DFT-HSE06 run on tetragonal W2Ta3 (space group No. 139), neutral Ta on the W site, 25-atom cell finished: density of states within about 0.4 eV of the Fermi level = 0.788 states/eV per atom
PET-OMat-S (machine-learned potential) run on trigonal CuNiRu (space group No. 156), neutral Ni on the Cu site, 27-atom cell, from the pure elements finished: defect formation energy = -0.03 eV